Simulation summary

We ran GGA-PBEsol on CuSi$_2$ (Fm$\bar{3}$m, #225) and found that its average volume per atom is 14.7 A^3/atom.
When BaHN (I4mm, #107) is calculated with HSE, the computed E$_g$ (direct) is 2.715 eV.